| Crystal | Space group | System | Theory | Remark | Result |
|---|---|---|---|---|---|
| MgHfNiZn | No. 216 | (110) slab, 4.4-Å-thick slab | vdW-DF-cx | doubtful | DOS near EF (about ±0.2 eV) 0.796 states/eV per atom |
| LuZnSn2 | - | (100)-oriented film, approximately 8 Å thick | GGA-PBEsol | doubtful | DOS near EF (about ±0.2 eV) 0.621 states/eV per atom |
| Hf3CuC | Cmcm | (110) surface, 12.6 Å film | HSE12 | - | DOS near EF (about ±0.2 eV) 0.352 states/eV per atom |
| InBiO2 | R-3m | (11-20) surface, 8.4 Å film | r2SCAN+D3(BJ)-ATM | - | DOS near EF (about ±0.2 eV) 0.255 states/eV per atom |
| Sc3NiCu2 | No. 65 | (010) slab, 13.4-Å-thick slab | GGA-PBEsol | - | DOS near EF (about ±0.2 eV) 0.845 states/eV per atom |
| Ag3InSn2 | No. 63 | (010) slab, 8.5-Å-thick slab | HSEsol | - | DOS near EF (about ±0.2 eV) 0.336 states/eV per atom |
| Cu3AsTe4 | No. 31 | (010) slab, 14.3-Å-thick slab | HISS | - | DOS near EF (about ±0.2 eV) 0.380 states/eV per atom |
| Pt4Pd4Zn | No. 139 | (110) slab, 11.6-Å-thick slab | WC | - | DOS near EF (about ±0.2 eV) 1.222 states/eV per atom |
| ordered W0.5Mo0.5Ge | - | (11-20)-oriented film, approx. thickness 10 Å, As instead of the outermost Ge | HSE06 | - | DOS near EF (about ±0.2 eV) 0.416 states/eV per atom |
| Pt8Ni | I4/mmm | (001) surface, 3.9 Å film | r²SCAN | - | DOS near EF (about ±0.2 eV) 1.186 states/eV per atom; spin polarisation near the Fermi level -16.15 %; highest spin magnetic moment among all atomic sites 1.157 μB |
| NiSn | No. 194 | (11-20) slab, 13.7-Å-thick slab | LDA | - | DOS near EF (about ±0.2 eV) 0.565 states/eV per atom |
| Sc3IrRh2Sn3 | No. 189 | (10-10) slab, 12.8-Å-thick slab | r2SCAN+SOC | - | DOS near EF (about ±0.2 eV) 0.647 states/eV per atom |
| HfCoAl2 | No. 63 | (001) slab, 13.2-Å-thick slab | LDA | - | DOS near EF (about ±0.2 eV) 0.486 states/eV per atom |
| Mg4IrRhGe2 | No. 187 | (11-20) slab, 10.7-Å-thick slab | r²SCAN | - | DOS near EF (about ±0.2 eV) 0.424 states/eV per atom |
| TiFe3Al2 | No. 123 | (110) slab, 12.2-Å-thick slab | GGA-PBEsol | - | DOS near EF (about ±0.2 eV) 0.933 states/eV per atom; spin polarisation near the Fermi level -32.23 %; highest spin magnetic moment among all atomic sites 1.991 μB |
| La3N2S | No. 164 | (11-20) slab, 3.8-Å-thick slab | r²SCAN | - | DOS near EF (about ±0.2 eV) 0.626 states/eV per atom |